First-principles data

C6H15BrN3NaO3 (P31c, no. 159) was studied in r²SCAN+rVV10 and r²SCAN, where its maximum TSM electromechanical coupling k² equals 0.3 %, its max. e31,f (clamped film) equals 0.04 C/m² and its max. energy harvesting FoM equals 0.04 GPa. Within r²SCAN, Tl2AcPu3O12 (thallium actinium plutonium oxide) (R-3m, no. 166) is found to have a vibrational free energy F_vib at T = 50 K of 50 meV atom⁻¹, a vibrational free energy F_vib at T = 100 K of 46 meV atom⁻¹, a vibrational free energy F_vib at T = 200 K of 28 meV atom⁻¹, a vibrational free energy F_vib at T = 298 K of 2 meV atom⁻¹, a vibrational free energy F_vib at T = 600 K of -117 meV atom⁻¹ and a vibrational free energy F_vib at T = 1000 K of -332 meV atom⁻¹. Within r²SCAN+rVV10, MgMn3Se4 (Pmn21) (at 300 K) is found to have a 3rd-order/2nd-order force ratio in percent for thermal displacements with classical statistics of 23, a percent 4-phonon contribution to τ⁻¹ of heat-carrying phonons of 28 and a 100 × κC/(κP + κC) of 3. Within r²SCAN+U, GdGe2MnO7 (Cmme, no. 67) (at 300 K) is found to have a Λ_median of heat-carrying phonons of 50 nm, a median heat-carrier speed of 3.0 km/s and a thermal-conductivity-weighted median phonon lifetime of 16 ps. Within r²SCAN+rVV10, Sr2YAgSe4 (strontium yttrium silver selenide) (P2/m, no. 10) is found to have a specific isochoric heat capacity cv at T = 298 K of 0.282 J/(g K). Hf2Si (hafnium silicide) (I4/mcm, no. 140) was studied in PBEsol + SOC, where its critical temperature for superconductivity with Coulomb parameter μ* = 0.10 equals 0.00 K and its critical temperature for superconductivity with Coulomb parameter μ* = 0.16 equals 0.00 K. MgNiO9Ti3Zn (P3, no. 143) was studied in r²SCAN+U and HSE06, where its strongest IR peak position equals 533 cm⁻¹, its band strength A of the most intense IR absorption equals 3672 km/mol, its combined IR intensity of all vibrational modes equals 17292 km/mol and its frequency of the highest polar LO mode equals 801 cm⁻¹. Within r²SCAN, V2AlC (vanadium aluminum carbide) (R3m, no. 160) is found to have a ρ(300 K) of 19.0 uOhm cm. As measured, V2AlC (211 MAX phase, P63/mmc) has a resistivity of 25 μΩ cm (300 K). BiO6PtSb (P-31c, no. 163) was studied in r²SCAN, where its shortest Sb–O bond length equals 2.00 angstrom, its shortest Pt–O bond length equals 2.01 angstrom and its shortest Bi–O bond length equals 2.38 angstrom. Electrons in SrTeO3·H2O (P21/c) was studied in r²SCAN + SOC, where its Seebeck coefficient S at T = 900 K and doping concentration 1e+18 cm⁻³ equals -732 μV/K, its Seebeck coefficient S at T = 900 K and doping concentration 1e+19 cm⁻³ equals -533 μV/K, its Seebeck coefficient S at T = 900 K and doping concentration 1e+20 cm⁻³ equals -336 μV/K and its Seebeck coefficient S at T = 900 K and doping concentration 1e+21 cm⁻³ equals -145 μV/K. Within r²SCAN+rVV10, C10H10Br4MnN2 (C2/c, no. 15) is found to have an average vibrational frequency of the nitrogen atoms of 795 cm⁻¹, an average vibrational frequency of the hydrogen atoms of 1681 cm⁻¹, an average vibrational frequency of the manganese atoms of 134 cm⁻¹, an average vibrational frequency of the carbon atoms of 867 cm⁻¹ and an average vibrational frequency of the bromine atoms of 91 cm⁻¹. CaMn2NP (Cmcm, no. 63) (at 600 K) was studied in r²SCAN, where its κph ∥ a equals 5.1 W/mK, its lattice thermal conductivity κl in the b direction equals 4.7 W/mK and its lattice thermal conductivity along the c axis equals 6.2 W/mK. Within r²SCAN+rVV10, Mg2SeTe (P3m1, no. 156) (at 300 K) is found to have a κL ∥ a (within one 100 nm grain) of 6.7 W/mK, a grain-interior phonon thermal conductivity parallel to b at 100 nm grain size of 6.7 W/mK and a c-axis κph within one 100 nm crystallite of 4.7 W/mK. Ba4Se3S (R-3m) was studied in r²SCAN and r²SCAN+rVV10, where its high-frequency relative permittivity equals 4.71, its ε0 − ε∞ equals 7.43, its index of refraction (n) equals 2.17, its birefringence magnitude equals 0.001, its normal-incidence reflectivity from ε∞ equals 0.136 and its αel equals 37.1 Å³ per formula unit. Within r²SCAN, α-GaHO2 (Pnma, no. 62) is found to have a conduction-band Fröhlich electron–phonon coupling constant of 1.38, an electron polaron binding energy of 117 meV, an electron polaron effective mass of 0.41 mₑ, a Frohlich coupling strength for holes of 5.08, a polaronic binding energy of a hole of 455 meV and a polaron-renormalized hole effective mass of 17 mₑ. Within HSE06 + SOC, PdPtS2 (Pmmm) is found to have a S (undoped, τ ∝ 1/DOS, 600 K) of -576 μV/K and a S (undoped, τ ∝ 1/DOS, 900 K) of -415 μV/K. Within r²SCAN, M-type LuTaO4 (C2/c) is found to have a vibrational free energy F_vib at T = 50 K of 67 meV atom⁻¹, a vibrational free energy F_vib at T = 100 K of 65 meV atom⁻¹, a vibrational free energy F_vib at T = 200 K of 55 meV atom⁻¹, a vibrational free energy F_vib at T = 298 K of 38 meV atom⁻¹, a vibrational free energy F_vib at T = 600 K of -51 meV atom⁻¹ and a vibrational free energy F_vib at T = 1000 K of -224 meV atom⁻¹. Ag2GeMgS4 (Pmn2_1, no. 31) was studied in r²SCAN, where its specific isochoric heat capacity cv at T = 298 K equals 0.410 J/(g K). Within r²SCAN + SOC, Ca4PNSe (Cmcm) is found to have an electrical conductivity per relaxation time σ/τ of the undoped material at 600 K of 5.9e-05 ×10¹⁸ per Ω m s and an electrical conductivity per relaxation time σ/τ of the undoped material at 900 K of 0.0046 ×10¹⁸ per Ω m s. Within r²SCAN+U, langasite Ba3Co3O14P2Te (at 300 K) is found to have a frequency at 50% cumulative lattice thermal conductivity of 39 cm⁻¹ and a frequency at 90% cumulative lattice thermal conductivity of 210 cm⁻¹. KNaZnO2 (potassium sodium zinc oxide) (C2/c, no. 15) was studied in r²SCAN, where its frequency of the highest polar LO mode equals 557 cm⁻¹. Within r²SCAN, Rb2Li2GeO4 (P-1) (at 300 K) is found to have a Λ_median of heat-carrying phonons of 14 nm, a median heat-carrier speed of 2.4 km/s and a thermal-conductivity-weighted median phonon lifetime of 5.5 ps. tetragonal inverse spinel Mg2O4Sn (at 300 K) was studied in r²SCAN, where its Λ_median of heat-carrying phonons equals 200 nm, its median heat-carrier speed equals 4.0 km/s and its thermal-conductivity-weighted median phonon lifetime equals 34 ps. Within r²SCAN, Mg5CdS6 (C2/m) (at 600 K) is found to have a κph ∥ a of 2.4 W/mK, a lattice thermal conductivity κl in the b direction of 2.4 W/mK and a lattice thermal conductivity along the c axis of 2.5 W/mK.